{"compound": "SnPtS4", "space_group": "P2/m, #10", "method": "r2SCAN", "mean distance from the S site to its 3 nearest neighbours [Å]": 2.488}
{"compound": "ScNbS4", "space_group": "P2/c, #13", "method": "r2SCAN", "mean distance from the S site to its 3 nearest neighbours [Å]": 2.511}
{"compound": "SbSCl", "space_group": "C2/m, #12", "method": "r2SCAN+D3(BJ)", "mean distance from the S site to its 3 nearest neighbours [Å]": 2.589}
{"compound": "Bi4S4I3Cl", "space_group": "Cm, #8", "method": "r2SCAN+D3(BJ)", "mean distance from the S site to its 3 nearest neighbours [Å]": 2.736}
{"compound": "CsKScBiS4", "space_group": "P2/m, #10", "method": "r2SCAN", "mean distance from the S site to its 3 nearest neighbours [Å]": 2.742}
{"compound": "InGaS3", "space_group": "P21/m", "method": "rVV10", "mean distance from the S site to its 3 nearest neighbours [Å]": 2.511}
{"compound": "Hf3ZrS8", "space_group": "C2/m", "method": "r2SCAN", "mean distance from the S site to its 3 nearest neighbours [Å]": 2.544}